First-principles data

wurtzite GaN in P63mc, Li on Ga's site next to Mn on Ga's site, charge 0, Cs symmetry, local vibrational mode: the 3rd highest of 7, mostly of atoms other than the defect's Li, in a phonon gap | RPBE at r2SCAN's lattice (remark: its lab check passed, but had no case like this) | harmonic wavenumber: 496 cm-1
the aqueous cleavage of the Ge-Si bond of GeH(SiH3)(OH)-SiH3 (a cluster model of SiGe) by acid hydrolysis with H3O⁺, 3 further explicit waters, etchant at 1 mol/L, an alternative to the lowest path found, dissociative path | ωB97M-V/SMD//B3LYP-D4 (remark: this method missed its lab check; rough, as a constrained structure stands in for a saddle; probably too high, as the hydronium must stay beside the bond; ωB97M-V's barriers for Ge and SiGe are far above those from measured etch rates) | Gibbs energy barrier at 25 °C (largest rise from the reactants or any minimum reached first): 200.3 kJ/mol
Ni/ML-MoS₂ (single adatom) at 3% biaxial tension | GGA-PBEsol (remark: the same calculation in r2SCAN+rVV10 missed its lab check on metal adatoms) | adsorption energy from the free atom (negative if bound): -4.155 eV
otherwise hydrogen-covered germanium (110) surface, reaction F* + H* → HF(g) (recombinative desorption) at two bonded surface atoms (Ge-F and Ge-H), 1.36 nm² supercell | transition-state theory on HSE06-D3(BJ)//r2SCAN+rVV10 with a CCSD(T) cluster correction (remark: r2SCAN+rVV10 missed its lab check on barriers) | log10 of the rate constant of crossing the barrier in s⁻¹ (300 °C): -6.7 | log10 of the rate constant of crossing the barrier in s⁻¹ (400 °C): -3.7 | log10 of the rate constant of crossing the barrier in s⁻¹ (500 °C): -1.5